formula, system, method, remark, nuclear quadrupole coupling constant C_Q of ⁷¹Ga [MHz], quadrupolar asymmetry parameter ηQ
low-density amorphous structure of InGaZnO₄ at 4.75 grams per cubic centimetre, "Ga atom (bonded to 4 O; 2.45 Å from the defect) at an O vacancy holding two H (charge +2; as one H on metal and a hydroxyl; the missing O was bonded to 2 In and 1 Ga; nearest metals Ga at 1.7 Å, In at 2.0 Å, In at 2.4 Å, Ga at 3.3 Å and Zn at 3.8 Å)", DFT (r2SCAN), such values missed their lab check; a learned potential made the glass, 14.3, 0.42